a learned potential, in random cells that it relaxed and DFT didn't gives TaZn2N3 (Cmc21) (pair: Ta Zn) an ordering energy by a learned potential, in cells that it relaxed and DFT didn't of 115 meV per atom.
r²SCAN gives an Al3Fe8(11-20) slab (R-3m) a surface energy of 2.2 J/m2.
r²SCAN predicts that CrNi2Se4 (Imma) has a density of 6.15 g/cm³, an energy above competing phases of 23 meV/atom, a cohesive energy of 3.78 eV/atom and a states at Fermi level of 0.40 per eV per atom.
r2SCAN+rVV10 predicts that Sc4Bi3Se (Cmmm) has an elongation of the equilibrium shape of 1.1, a flatness of the equilibrium shape of 1, a mean surface energy of the equilibrium shape of 0.61 J/m² and a formation energy of a 5 nm particle of -0.929 eV per atom.
r²SCAN predicts that HfSc3N4 (Cmmm) has a density of 6.73 g/cm³, an energy above competing phases of -4 meV/atom, a cohesive energy of 6.88 eV/atom and a states at Fermi level of 0.15 per eV per atom.
a fit to the RPA's screening (on r2SCAN's bands) predicts that Ga2Sr3P4 (C2/c) has an inverse range of the screening of 1.21 Å⁻¹.
r²SCAN gives an Ir5FeMg2B2(110) slab (P4/mbm) (remark: on (110), with the saddle 0.93 eV below the gas) a barrier to splitting gaseous H2O in r2SCAN of 0.00 eV.
GGA-PBEsol gives AlZr6Te2 (P-62m) a shear modulus of 45 GPa and a Young's modulus of 119 GPa.
HSE gives La2OS2 (P21/c) a magnetic moment of 0.0 μB/atom.
r2SCAN+U, scaled to measurement gives AlGaZnO4 (Imma) an energy of Mn²⁺'s emission from r2SCAN+U of 2.46 eV.
BEEF-vdW, on RPBE's structures predicts that the (111) surface of L12 ScPt3 (Pm-3m) has an adsorption energy of O by BEEF-vdW of 0.24 eV, an adsorption energy of CO by BEEF-vdW of -1.57 eV and an adsorption energy of O less that of CO by BEEF-vdW of 1.81 eV.
r²SCAN predicts that Ta3HfMg2N6 (P63/mcm) has a shear modulus of 209 GPa and a Young's modulus of 501 GPa.
the study of adsorption in BEEF-vdW (on RPBE's structures) gives a CuRhLa(210) slab (Pnma) (slab: large) a spread of the adsorption energy of C over BEEF-vdW's ensemble of 0.38 eV.
RPBE gives an AgNdAs2(112) slab (P4/nmm) an adsorption energy of H by RPBE of -0.04 eV, an adsorption energy of CH3 by RPBE of 0.88 eV and an adsorption energy of H less that of CH3 by RPBE of -0.92 eV.
r²SCAN predicts that ZnNi14Si (I4/mmm) has a formation energy of -0.1 eV/atom.
r2SCAN+rVV10 gives a neutral vacancy on the Te sublattice (V_Te) in Zn2CdTe3 (Cc) a change of the net moment by a vacancy of 0.00 μB.